DFT results

At the rev-vdW-DF2 level, CH2CCHCCH(ads) → CH2CCH(ads) + CHC(ads) on RuAl(100) with Al termination (remark: not checked against measurements) shows a reaction energy for separately adsorbed reactants and products of 0.59 eV.
At the r2SCAN+rVV10 level, the reaction Cl* + H* → HCl(g) (recombinative desorption) at the two atoms of one dimer (Si-Cl and Si-H) on otherwise Cl-covered Si(001)-2×1 (2.36 nm² cell) (remark: the saddle may be that of another motion) shows a zero-point correction to the activation barrier of -0.04 eV.